Simulation summary

1. InGaZnO4 (space group R3m) doped with 3.1×10²¹ cm⁻³ La on 25% of the Zn sites, ordered uncharged dopants in a crystal with separate gallium and zinc layers, r2SCAN-optimized lattice of the undoped material, spin-orbit effects ignored: HSE06 on r2SCAN geometries (remark: not checked against measurements) rigid-band EF − E_CBM of the pure host at equal electron concentration 2.006 eV, rigid-band DOS at EF of the host at the same n-type carrier concentration 3.2e+21 per eV per cm³
2. HF-induced Ge-Ge bond breaking in GeH(OH)2-GeH3 (a germanium cluster model) in water, 3 additional explicit H₂O, etchant at 1 mol L⁻¹, alternative pathway (direct, no adduct) rather than the lowest found: PBE0-D3(BJ)/SMD//B3LYP-D4 (remark: this method missed its lab check; ωB97M-V's barriers for Ge and SiGe are far above those from measured etch rates) ΔG‡ at 25 °C (maximum rise in G from the reactants or any prior minimum) 143.0 kJ mol⁻¹